{"compound": "bare CoSi2(111), ending in a Si-Co-Si trilayer", "system": "Cl atom (in Cl3Hf; bonded to Hf) of reacted HfCl4 (split into Cl3Hf (on Co and Si) and Cl (on Co and Si)), coverage 0.91 per nm²", "method": "PBEsol ΔSCF on r²SCAN+rVV10 geometries", "remark": "its lab check passed, but had no case like this; other products may be lower", "chlorine 2p3/2 electron binding energy below the Fermi level after calibration against a single experimental peak [eV]": 198.37}
{"compound": "bare TiN(100)", "system": "reaction [C2H6N]* + Ru(PhEt)(Et-chd) → [C2H6N]Ru(PhEt)* + Et-chd (Ru(PhEt)(Et-chd) = (1-ethyl-1,4-cyclohexadiene)(ethylbenzene)ruthenium) at a full inhibitor layer of bis(dimethylamino)dimethylsilane (bound by SiMe2(NMe2)2 → SiC4H12N* + C2H6N*; 1.1 per nm²), less one molecule per cell,, 1.78 nm² cell", "method": "optB88-vdW//r²SCAN+rVV10", "remark": "not checked against measurements; from a constrained structure, not a true saddle; its electronic state is in doubt", "transition-state energy relative to the separated reactants [eV]": 2.31, "activation barrier relative to the adsorbed state [eV]": 3.65}